Computed values

Task: estimate the r²SCAN result for the (11-20) surface of NbIrSi (space group P-62m).
Answer: surface energy 2.50 J/m²

Task: estimate the r²SCAN result for the (0001) surface of La3CuSnS7 (space group P63) (remark: may be polar).
Answer: surface energy 0.73 J/m²

Q: What does r2SCAN+U give for the (100) surface of spinel MnFe2O4 (space group Fd-3m)?
A: The surface energy is 1.29 J/m².

Q: What does r²SCAN give for the (041) surface of TbPdGa2 (space group Cmcm)?
A: The surface energy is 1.35 J/m².

Task: estimate the r²SCAN result for the hexagonal Zr2CdN(10-11) surface (space group No. 194).
Answer: surface energy 1.74 J/m²

Q: What does r2SCAN+rVV10 give for the monoclinic cadmium orthoarsenate(100) surface (space group No. 14)?
A: The surface energy is 0.80 J/m².

Q: What does r²SCAN give for the monoclinic PrSc11Al12N24(10-1) surface (space group No. 6)?
A: The surface energy is 1.76 J/m².

Task: estimate the r²SCAN result for the rhombohedral InGaAsP(01-18) surface (space group No. 160).
Answer: surface energy 0.71 J/m²